GaIn2Ba8 (C2/m, no. 12) by r²SCAN, with independent particles → film extinction coefficient at 193 nm 1.13, real part of the film's complex refractive index at 193 nm 0.61
Sn4Ni3Th3 (I-43d, no. 220) by DFT-r2SCAN → V/N 22.5 Å3/atom
ordered Mg0.5Hg0.25Cd0.25Te (I-42m, no. 121) by r²SCAN+rVV10 → V/N 34.2 Å3/atom
CoNd2S (Cmcm, no. 63) by r²SCAN+DMFT at 600 K with a fixed double counting → relative change in ρ at one-tenth of the assumed scattering rate 85 %